Computed values

We ran TASK on a Pd atom occupying a Rh lattice site (site 1 of 2) in trigonal RuRh4Pt7 [P-3m1] (x_Pd = 25%) and found that its DOS within ~0.4 eV of E_F is 1.416 states/eV per atom.
We ran DFT-HSE06 on tetragonal La3Al2 [P4/mbm] and found that its DOS within ~0.4 eV of E_F is 0.908 states/eV per atom.
When neutral antisite Al on the Ga sublattice (site 1 of 3) in tetragonal Sr2ZnGa4Al3 [P-4m2] (periodic cell with 30 atoms) is calculated with optPBE-vdW, the DOS within ~0.4 eV of E_F is 0.264 states/eV per atom.
When an Y atom occupying a U lattice site in tetragonal UCu2Ge2 [I4/mmm] (1-in-5 replacement) is calculated with DFT-r2SCAN, the DOS within ~0.4 eV of E_F is 0.469 states/eV per atom, the spin polarisation in the vicinity of the Fermi level is 57.36 %, the net spin magnetisation per cell is 10.77 μB and the largest single-site spin moment (m_max) is 2.500 μB.